Q: What does r²SCAN give for MgS2O7 (magnesium pyrosulfate) [P-1] (at 300 K)?
A: The lattice thermal conductivity (κl) along [100] is 3.8 W/(m K), the κ_lat (b axis) is 2.8 W/(m K) and the LTC along the c-axis is 2.2 W/(m K).

Q: What does r²SCAN give for the 197Au Mössbauer spectrum of Ag2AuIn [I4/mmm]?
A: The QS(Au) is -1.09 mm/s, the electric field gradient Vzz at Au is -10.3 ×10²¹ V/m² and the EFG asymmetry parameter η at the Au site is 0.02.